intermetallic Ni<sub>4</sub>Pt<sub>3</sub> [R-3m] by r2SCAN → resistivity scaling figure of merit ρ<sub>0</sub> × λ 7.4 10⁻¹⁶ Ω m², minimum ρλ over the transport axes 5.9 10⁻¹⁶ Ω m², resistivity–mean free path product along the least favorable axis 16.0 10⁻¹⁶ Ω m², transport spin polarization (negative if minority spins dominate) 24 %